Simulation summary

At the DD-RSH-CAM level, a Pd-for-Ge substitution in α-quartz GeO2 shows a distance from the Pd atom to its nearest neighbour, O (charge +4) of 1.88 Å, a displacement of the Pd atom from the lattice site (charge +4) of 1.67 Å, a distance from the Pd atom to its nearest neighbour, O (charge +3) of 1.84 Å, a displacement of the Pd atom from the lattice site (charge +3) of 1.56 Å, a distance from the Pd atom to its nearest neighbour, O (charge 0) of 1.86 Å and a displacement of the Pd atom from the lattice site (charge 0) of 0.09 Å. According to DD-RSH-CAM, a Pd interstitial in tetragonal perovskite BaO3Ti (remark: the perfect host is probably unstable at 0 K) has a distance from the Pd atom to its nearest neighbour, O (charge +4) of 1.93 Å, a distance from the Pd atom to its nearest neighbour, O (charge +2) of 1.99 Å, a distance from the Pd atom to its nearest neighbour, O (charge +1) of 2.13 Å and a distance from the Pd atom to its nearest neighbour, O (charge 0) of 2.00 Å. According to HSE06, a Pd-for-Ta substitution in LiNbO3-type LiO3Ta has a distance from the Pd atom to its nearest neighbour, O (charge +2) of 1.95 Å, a displacement of the Pd atom from the lattice site (charge +2) of 0.18 Å, a distance from the Pd atom to its nearest neighbour, O (charge +1) of 1.94 Å, a displacement of the Pd atom from the lattice site (charge +1) of 0.15 Å, a distance from the Pd atom to its nearest neighbour, O (charge 0) of 1.93 Å and a displacement of the Pd atom from the lattice site (charge 0) of 0.12 Å.